Computed values

[r2SCAN meta-GGA] Cu2SnSTe2 (P3m1) (remark: without LO-TO splitting): highest-frequency Γ mode without LO–TO splitting = 200 1/cm
[SevenNet-l3i5 (machine-learned potential)] C1 Co3 Li1 (Pm-3m, No. 221) (remark: without LO-TO splitting): highest-frequency Γ mode without LO–TO splitting = 641 1/cm
[PET-MAD-S 1.6 (machine-learned potential)] Mg1 S16 W4 Zn3 (C2, No. 5) (remark: without LO-TO splitting): highest-frequency Γ mode without LO–TO splitting = 479 1/cm
[PET-MAD-S 1.6 (machine-learned potential)] Ag1 Au3 In3 Pd2 (P-62m, No. 189) (remark: without LO-TO splitting): highest-frequency Γ mode without LO–TO splitting = 161 1/cm